First-principles data

the bond-breaking step that turns adsorbed CH3CHO into adsorbed CH3CO plus hydrogen adatom on Ni/Si-terminated NiSi(111) was studied in harmonic transition-state theory on r²SCAN+rVV10//rev-vdW-DF2 (remark: the same calculation in rev-vdW-DF2 missed its lab check on barriers), where its log10(kf/s⁻¹) at 200 °C equals 6.8, its log10(kf/s⁻¹) at 300 °C equals 7.9, its log10(kf/s⁻¹) at 400 °C equals 8.6, its log10 of the site-normalized backward rate constant in s⁻¹ at unit coverages, 300 °C equals 5.0 and its log10 of the reactive uptake coefficient per gas-surface collision at T = 300 °C equals 0.0. A cobalt dopant on a silicon site (Co_Si) in 4H-SiC (4H polytype, charge -1, spin 2, on the hexagonal site of Si, about Cs symmetry, nucleus: Si with 4 C at 1.84 to 1.90 Å, 3.08 Å from the atom with the most spin) was studied in HSE06 (remark: the ground state is unsure), where its spin density integrated over the atom's Voronoi cell equals 0.017 electrons, its Ns↑ − Ns↓ in the atom's PAW sphere equals 0.001 electrons, its p-orbital spin population in the atom's PAW sphere equals 0.005 electrons and its d-projected spin magnetization within the atom's PAW sphere equals 0.004 electrons. Within LDA, Y-substituted wurtzite Ga0.75Sc0.25N (8.33% cation-site substitution) (zero external stress, single Ga32Sc12Y4N48 SQS cell, concerted ferroelectric switching via layered hexagonal geometry) (remark: the same calculation in r2SCAN+rVV10 missed its lab check; real films switch at far lower fields) is found to have a forward intrinsic coercive field (maximum-slope estimate from the switching path) of 20.0 MV/cm and an intrinsic coercive field from the maximum slope of the switching path, backward of 19.3 MV/cm. Pt5AgSi in P4/mmm was studied in PBEsol + Boltzmann transport (remark: the same calculation in r2SCAN missed its lab check), where its ρa(295 K), phonon-limited equals 11.6 uOhm cm, its c-axis phonon-limited resistivity at 295 K equals 14.8 uOhm cm and its directionally averaged electron-phonon resistivity at 295 K equals 12.5 uOhm cm. Within B3LYP-D4/C-PCM, the second transition state in the aqueous cleavage of the Si-Ge bond of Si(OH)3-GeH3 (a cluster model of SiGe) by water (3 further explicit waters, in pure water, associative path; at this point: Si-Ge breaks and H transfer) is found to have a length of the Si–Ge bond to the leaving group of 2.986 angstrom and an imaginary frequency (absolute value) of 133 1/cm. the reaction Rh(acac)2* + H* → Rh(acac)* + Hacac* on Si-terminated MnP-type RhSi(011) (axes b < a < c) (Hacac: acetylacetone (enol), acac: acetylacetonate) was studied in rev-vdW-DF2, where its transition-state Rh–O bond length for the bond being broken equals 2.99 angstrom, its dTS(O-H), forming bond equals 1.28 angstrom, its ν‡ (magnitude of the imaginary frequency, fixed slab) equals 911 1/cm, its Bader charge on the adsorbate in the transition state (net) equals -1.75 e and its zero-point energy contribution to the forward activation barrier equals -0.12 eV. Within transition-state theory on r²SCAN+rVV10 (no better than guessing on published processes), the initial uptake of (2,4-dimethylpentadienyl)(ethylcyclopentadienyl)ruthenium after the inhibitor (dimethylamino)trimethylsilane (100 Pa; a layer with a one-molecule gap in each cell wherever it stays, which leaves SiOCH with none) on bare Ru(0001) versus methylated amorphous SiO2 (a model of SiOCH), with 2.8 Si-CH3 and 1.4 OH per nm² (partial pressure of the precursor: 10 Pa) (remark: this method missed its lab check on sticking probabilities; first steps on ideal surfaces, not a film's selectivity; one patch of a glass that a learned potential made; the slab may have a lower form; this approach missed its lab check on selectivity; uptake on Ru(0001) may be too high; uptake on SiOCH may be too low) is found to have a log10 of the relative uptake rate on Ru(0001) versus SiOCH at 250 °C of 11.0 and a log10 of the relative uptake rate on Ru(0001) versus SiOCH at 350 °C of 9.5. Within ωB97M-V//ωB97X-D3(BJ), gaseous GaCl(NC4H8) (name: chloro(pyrrolidino)gallium) (remark: not checked against measurements) is found to have an adiabatic ionization potential of 7.02 eV.